{"formula": "tetragonal Hf5TiCr2N8", "sg": "I4/mmm, no. 139", "xc": "SCAN", "remark": "doubtful: it includes the strain energy of another functional's geometry", "Ti3CrN4–Hf3CrN4 mixing energy (P4/mmm endmembers as reference) [meV per atom]": 98.56}